Calculated properties

When C$_5$P$_4$ (space group R3c, No. 161) (at 1.5 GPa) is calculated with r2SCAN+D3(BJ) (remark: without LO-TO splitting), the highest optical phonon frequency at Γ is 1558 1/cm.